Computed values

Within ωB97M-V//ωB97X-D3(BJ), the homogeneous gas reaction in which TaCl5 and Si2H6 swap ligands to yield TaHCl4 and SiH3SiH2Cl (remark: not checked against measurements) is found to have a reaction enthalpy at 298 K of 30.5 kJ/mol, a Gibbs energy of reaction at 100 °C and 1 bar of 19.3 kJ/mol, a Gibbs energy of reaction at 200 °C and 1 bar of 16.3 kJ/mol, a Gibbs energy of reaction at 300 °C and 1 bar of 13.4 kJ/mol and a Gibbs energy of reaction at 400 °C and 1 bar of 10.5 kJ/mol.

Within ωB97M-V//PBE0-D3(BJ), the gas-phase reaction PH2(OMe) → PH + MeOH (remark: not checked against measurements) is found to have a reaction enthalpy at 298 K of 229.5 kJ/mol, a Gibbs energy of reaction at 298 K and 1 bar of 184 kJ/mol, a Gibbs energy of reaction at 500 K and 1 bar of 153 kJ/mol and a Gibbs energy of reaction at 700 K and 1 bar of 123 kJ/mol.